Calculated properties

r2SCAN gives Ba3Sr2Sc4NbO13 (space group P4/mmm) a volume of 14.6 Å³/atom. r2SCAN predicts that Y3BiO3 (space group C2/m) has a volume of 18.8 Å³/atom. r2SCAN+rVV10 predicts that copper aluminium ditelluride (space group I-42d) has a formation energy of -0.40 eV/atom. HSE06 gives Mg2WMo5S8 (space group P1) a theoretical least direct gap of 1.97 eV and a theoretical band gap with spin-orbit coupling of 1.87 eV. the study of a defect in HSE06 (with r2SCAN's lattice and size correction) gives hydrogen at an interstitial site (H_i) in NaCuMgTe2 (space group P3m1) a defect's donor level by HSE06, below the conduction-band bottom of 1.61 eV, a defect's acceptor level by HSE06, above the valence-band top of 0.30 eV, a defect's deepest level by HSE06, from the nearer band edge of 0.30 eV and a formation energy of interstitial H⁺ at the valence-band top, from H2 gas, by HSE06 of 1.52 eV. r2SCAN predicts that CsLa4Zn2GeAsO5 (space group P21/m) has a formation energy of -2.42 eV/atom. Measurements on BeTe (F-43m) find a smallest direct gap of 4.1 eV (298 K), a band gap of 2.8 eV and a density of 5.09 g/cm³. HSE06+D3 gives BeTe (space group Pnma) a theoretical least direct gap of 2.61 eV, a theoretical band gap with spin-orbit coupling of 2.23 eV, a density of 5.20 g/cm³ and an energy above competing phases of 91 meV/atom. DD-r2SCANH with spin-orbit coupling gives orthorhombic calcium hafnium oxide a theoretical band gap of 7.19 eV. PBEsol predicts that an Y4GaThS4(001) slab (space group I4/m) has a surface energy of 0.78 J/m2. Experiment gives In2O3 (R-3c) an optical gap of 3.7 eV (corundum (α)) and a density of 7.31 g/cm³ (rhombohedral, calculated from the unit cell). Experiment gives In2O3 (Ia-3) an optical gap of 3.7 eV. HSE06 predicts that corundum-type In2O3 (space group R-3c) has a theoretical least direct gap of 2.78 eV, a theoretical band gap with spin-orbit coupling of 2.78 eV, a density of 7.27 g/cm³ and an energy above competing phases of 26 meV/atom. r2SCAN gives ZrMo3N3 (space group P4mm) a volume of 11.6 Å³/atom. HSE06 predicts that BiNiO(AsO4) (space group P-1) has a formation energy of -1.37 eV/atom. r2SCAN predicts that W3TeS5 (space group Pnma) has a formation energy of -0.76 eV/atom. the study of a defect (r2SCAN, against HSE06's band edges) predicts that chlorine at an interstitial site (Cl_i) in magnesium wolframate (space group C2/m) has a defect's formation energy in mid-gap, under the growth that favours it of 1.78 eV and a mid-gap cost of interstitial Cl from its element of 0.58 eV. r2SCAN+rVV10 predicts that LiTiIO6 (space group R-3) has a magnetic moment of 0.00 μB/atom. r2SCAN+rVV10 gives a BAsO3(10-10) slab (space group P-3) a surface energy of 0.09 J/m2. r2SCAN+rVV10 predicts that Pd6Ge2Bi (space group P-62c) has a formation energy of -0.41 eV/atom. r2SCAN+U gives gamma-Fe2WO6 a density of 6.82 g/cm³ and an energy above competing phases of 10 meV/atom. r2SCAN+rVV10 gives a Pt3Ag2Au4(001) slab (space group Cm) a surface energy of 1.40 J/m2. Experiment gives In2Te3 (F-43m) a density of 5.75 g/cm³ and a cohesive energy of 2.72 eV per atom (heats of formation). r2SCAN+rVV10 gives Bi2Te3-type indium sesquitelluride (space group R-3m) a density of 6.57 g/cm³, an energy above competing phases of 50 meV/atom, a cohesive energy of 2.93 eV/atom and a states at Fermi level of 0.22 per eV per atom. r2SCAN+rVV10 gives a Sm2(O2)(SeO3)2·2H2O(021) slab (space group P21/c) a surface energy of 0.61 J/m2. r2SCAN gives a Sc(SH)S(112) slab (space group I41md) a surface energy of 0.51 J/m2. HSE06 predicts that Zr2NbO2N3 (space group Cmcm) has a formation energy of -2.12 eV/atom. HSE06 gives WO3 (space group Pbcm) (element: Li) a mean binding energy of Li in the voids of 2.11 eV, a mean voltage on filling with Li of 2.11 V, a swelling on filling with Li of -1.7 %, an energy above rivals once filled with Li of 8 meV per atom and a theoretical band gap once filled with Li of 0.00 eV. r2SCAN+rVV10 predicts that pyrite-type osmium ditelluride has a density of 11.17 g/cm³, an energy above competing phases of 6 meV/atom and a cohesive energy of 4.62 eV/atom. r2SCAN+rVV10 gives an Ag2GeTe3(110) slab (space group Cc) a surface energy of 0.42 J/m2. r2SCAN gives Sc2Ru4SnTe (space group P4/mmm) a volume of 16.0 Å³/atom. r2SCAN gives KNa11Rh6F36 (space group P3) (remark: the magnetic order is undecided) a magnetic moment of 0.00 μB/atom. r2SCAN gives a Be8Ge8BiP15(100) slab (space group P1) (remark: may be polar) a surface energy of 1.09 J/m2. r2SCAN+rVV10 predicts that Sr7Cd4As4Te5 (space group R-3m) has a theoretical least direct gap of 0.82 eV. HSE06 predicts that LiCuTe (space group F-43m) has a theoretical least direct gap of 2.25 eV. HSE06 predicts that GaVI2Cl (space group Cmcm) has a theoretical band gap of 2.74 eV.